Task: estimate the PBEsol result for a film with its surfaces parallel to the (11$\bar{2}$0) planes of C$_{2}$Y$_{3}$ (about 7 Å thick).
Answer: lattice constant a 6.209 Å, lattice constant b 9.506 Å, mean distance to the nearest neighbour 2.271 Å and height between the outermost atoms 5.394 Å